formula	space group	method	calculated Eg (direct) [eV]
spinel magnesium gallium oxide	Fd-3m	SCAN	4.014